DFT results

Q: What does LDA give for a neutral F vacancy (site 5 of 6) in a sheet of CaSb2F12 (30-atom cell) (remark: doubtful)?
A: The ionization potential is 7.94 eV.

Q: What does r2SCAN give for a (010)-oriented surface of Ag<sub>2</sub>HgGeSeTe<sub>3</sub> (Cm, #8) (film thickness 13.3 Å)?
A: The ionization potential is 5.56 eV.